Simulation summary

Crystal; Space group; Method; Result
Cs2CaMgBi2; P-4m2; r²SCAN shifted to the HSE06 gap + SOC; "zero-frequency electronic refractive index 2.86; high-frequency dielectric constant ε_∞ 8.18; RI at 589 nm 3.58; Δn (long-wavelength limit) 0.102; birefringence value (Δn) at λ = 589 nm 0.066; direct absorption onset at α = 1 μm⁻¹ 1.07 eV"
Cs2TlFeO4; I-4; r²SCAN+U shifted to the HSE06 gap; "zero-frequency electronic refractive index 1.99; high-frequency dielectric constant ε_∞ 3.96; RI at 589 nm 2.11; Δn (long-wavelength limit) 0.077; birefringence value (Δn) at λ = 589 nm 0.076; Abbe coefficient 8.4"